First-principles data

Compound; Space group; Case; Method; Remark; Result
VSeS; R3̄m; lattice fixed to that of TaSeS; rMS-RPBEl; -; "density of states within about 0.2 eV of the Fermi energy 0.480 states/eV per atom; spin polarization ratio near the Fermi energy 90.95 %; maximum site-projected spin moment 1.295 μ_B"
Ru₃CoCu₆Al₂; Cm; +4.5% [010] uniaxial strain; PET-OMat-S (machine-learned potential); -; "strain-induced change in total energy 3.414 meV/atom; σ (uniaxial, tension positive) 2.657 GPa"
CdTe₂O₅; C2/c; -; r²SCAN; doubtful; hole effective mass m_h* harmonically averaged over directions 2.171 m_0
Ir₅Cu; P4/mmm; -; optPBE-vdW; -; bulk elastic modulus 280 GPa
ordered Hf₀.₈Zr₀.₂Co; P4/mmm; -; PET-OMat-S (machine-learned potential); without LO-TO splitting; maximum zone-center phonon frequency (no LO-TO splitting) 197 cm-1
ordered In₀.₃Ga₀.₁Al₀.₆As₀.₆Sb₀.₄; C2; +2% [100] uniaxial strain; r²SCAN; -; conduction-band effective mass 0.09 m_0
ordered NiGe₀.₅Si₀.₅; P4/nmm; (001)-plane biaxial strain: +3%; TASK; -; density of states within about 0.2 eV of the Fermi energy 0.286 states/eV per atom
Pd4Ag3Al; I4/mmm; on the lattice of Pd4Zn3Al; r²SCAN; -; theoretical band-gap energy 0.0 eV